DFT results

Calculations on F substituting for Te in zinc-blende cadmium telluride (F-43m, cubic) (charge +1, C2v symmetry) with PBEsol at r²SCAN's lattice yield a F–Cd separation averaged over 2 neighbours of the defect's fluorine atom (64-site supercell, single-k-point sampling) of 2.211 Å.